First-principles data

According to HSE06+BSE, trigonal Al6Se5S [P3m1] (-1.5% (0001) biaxial strain) has a lowest direct exciton binding energy of 0.393 eV, an energy of the first bright exciton of 2.811 eV and a 589 nm refractive index with excitonic contributions included of 2.859.

According to HSE06+BSE, cubic CaS2 (calcium disulfide) [Pa-3] has a lowest direct exciton binding energy of 1.274 eV and a 589 nm refractive index with excitonic contributions included of 2.298.

According to HSE06+BSE, monoclinic C2H6Zn [P2_1/c] (8 GPa) has a lowest direct exciton binding energy of 0.724 eV and a 589 nm refractive index with excitonic contributions included of 2.128.

According to HSE06+BSE, rhombohedral SrPbF6 (strontium hexafluoroplumbate) [R-3] has a lowest direct exciton binding energy of 2.009 eV, an energy of the first bright exciton of 3.199 eV and a 589 nm refractive index with excitonic contributions included of 1.746.